Formula	Method	Remark	Result
Hf-La-O-N glass (cation ratio Hf:La = 69:31, N/(N+O) = 0.33)	r²SCAN	a learned potential made the glass	static dielectric constant 23.3
amorphous Hf64Y36 oxide	r²SCAN	a learned potential made the glass	static dielectric constant 20.2
Sn0.61Ga0.27Ge0.12Ox glass	r²SCAN	a learned potential made the glass	static dielectric constant 13.5
In–Sb–Te glass (18 at.% In, 10 at.% Sb and 72 at.% Te)	r²SCAN with HSE06's shift	a learned potential made the glass	refractive index at 1550 nm 4.437
amorphous Si79Sc21 oxide	r²SCAN	a learned potential made the glass	formation energy -3.045 eV/atom
gallium zinc indium oxide glass (Ga0.4Zn0.36In0.24O1.32)	r²SCAN+rVV10	a learned potential made the glass	density 5.809 g/cm³; Young's modulus 103 GPa; mean coordination of the cations 4.72; mean bond length 2.003 Å; formation energy -1.80 eV/atom
Zn0.55Ga0.45Ox glass	r²SCAN	a learned potential made the glass	static dielectric constant 12.0
Ga0.67Sn0.33Ox glass	r²SCAN+rVV10	a learned potential made the glass	density 5.835 g/cm³; Young's modulus 129 GPa; mean coordination of the cations 5.15; mean bond length 1.967 Å; formation energy -1.91 eV/atom
silicon-carbon glass (95 at.% Si and 5 at.% C, density 2.349 g/cm³)	r²SCAN	a learned potential made the glass	static dielectric constant 15.9
In0.73Ge0.14Al0.13Ox glass	r²SCAN	a learned potential made the glass	static dielectric constant 16.3
Al0.54Hf0.26Si0.12La0.08Ox glass	r²SCAN	a learned potential made the glass	static dielectric constant 12.0
Ge–Sb–Te–Se glass (22 at.% Ge, 22 at.% Sb, 22 at.% Te and 34 at.% Se)	r²SCAN	a learned potential made the glass	static dielectric constant 25.9